First-principles data

- MgNbPt2 (No. 123): r²SCAN shear modulus 97.1 GPa, modulus of elasticity in tension 246 GPa, Poisson ratio (ν) 0.27, mass density 13.3 g/cm^3, K 176 GPa, universal elastic anisotropy (A_U) 0.47
- Ba2IrPdGa6 (No. 166): r²SCAN shear modulus 37.3 GPa, modulus of elasticity in tension 96.5 GPa, Poisson ratio (ν) 0.29, mass density 7.36 g/cm^3, K 77.1 GPa, universal elastic anisotropy (A_U) 1.2
- Ni3Si4 (No. 166): r²SCAN shear modulus 68.8 GPa, modulus of elasticity in tension 183 GPa, Poisson ratio (ν) 0.33, mass density 5.36 g/cm^3, K 175 GPa, universal elastic anisotropy (A_U) 1.9
- Ge: r²SCAN shear modulus 55.2 GPa, modulus of elasticity in tension 132 GPa, Poisson ratio (ν) 0.19, mass density 5.29 g/cm^3, K 71.5 GPa, universal elastic anisotropy (A_U) 0.30; vs experimental value: shear modulus 54.8 GPa, Young's modulus 130.3 GPa (298 K, quasi-isotropic), Poisson's ratio 0.28, density 5.323 g/cm³ (cubic, 298 K), bulk modulus 75 GPa (diamond, single crystal, adiabatic)
- CaIn2As2 (No. 166): r2SCAN+rVV10 shear modulus 34.0 GPa, modulus of elasticity in tension 84.6 GPa, Poisson ratio (ν) 0.24, mass density 5.26 g/cm^3, K 55.1 GPa, universal elastic anisotropy (A_U) 0.52
- LaNi2Ga3 (Cmcm): r²SCAN shear modulus 54.8 GPa, modulus of elasticity in tension 141 GPa, Poisson ratio (ν) 0.29, mass density 7.74 g/cm^3, K 109 GPa, universal elastic anisotropy (A_U) 0.09
- HgZnSe2 (No. 33): r2SCAN+rVV10 shear modulus 19.6 GPa, modulus of elasticity in tension 53.1 GPa, Poisson ratio (ν) 0.35, mass density 6.92 g/cm^3, K 59.9 GPa, universal elastic anisotropy (A_U) 0.30
- Sr2YNi2AlO7 (Ima2): r2SCAN+U shear modulus 55.7 GPa, modulus of elasticity in tension 145 GPa, Poisson ratio (ν) 0.30, mass density 5.17 g/cm^3, K 119 GPa, universal elastic anisotropy (A_U) 0.76
- Mg5Au4Ge (P4/mmm): r²SCAN shear modulus 26.3 GPa, modulus of elasticity in tension 71.4 GPa, Poisson ratio (ν) 0.36, mass density 9.17 g/cm^3, K 83.1 GPa, universal elastic anisotropy (A_U) 2.1
- BaAg2SnTe3Se (No. 1): r2SCAN+rVV10 shear modulus 12.3 GPa, modulus of elasticity in tension 32.3 GPa, Poisson ratio (ν) 0.32, mass density 6.04 g/cm^3, K 28.9 GPa, universal elastic anisotropy (A_U) 1.1
- SrIrPtGe2 (No. 129): r²SCAN shear modulus 53.7 GPa, modulus of elasticity in tension 141 GPa, Poisson ratio (ν) 0.31, mass density 10.8 g/cm^3, K 122 GPa, universal elastic anisotropy (A_U) 0.13
- Cs2MnF6 (No. 225): r2SCAN+U shear modulus 7.2 GPa, modulus of elasticity in tension 19.1 GPa, Poisson ratio (ν) 0.33, mass density 4.03 g/cm^3, K 18.8 GPa, universal elastic anisotropy (A_U) 0.04; vs experimental value: density 4.068 g/cm³ (K2PtCl6 type, X-ray density)